At the r2SCAN + spin-orbit coupling level, cesium bismuth antimonide (Cs2BiSb2) in Fmmm shows a valence-band spin splitting Δv of 0.00 meV, a spin-splitting coefficient αVB of 0.00 eV Å, a SOC-induced conduction-band spin splitting of 0.00 meV and a coefficient α of the linear-in-k spin splitting in the conduction band of 0.00 eV Å.
At the r2SCAN + spin-orbit coupling level, lithium cerium arsenide (Li2CeAs2) in P-3m1 shows a valence-band spin splitting Δv of 0.00 meV, a spin-splitting coefficient αVB of 0.00 eV Å, a SOC-induced conduction-band spin splitting of 0.00 meV and a coefficient α of the linear-in-k spin splitting in the conduction band of 0.00 eV Å.